Computed values

| Crystal | Space group | Functional | Shear modulus of elasticity [GPa] | E [GPa] |
|---|---|---|---|---|
| CaEuP2 | P-62m | r2SCAN+rVV10 | 32 | 81 |
| Zr2TcCo | Fm-3m, no. 225 | DFT (r2SCAN) | 73 | 189 |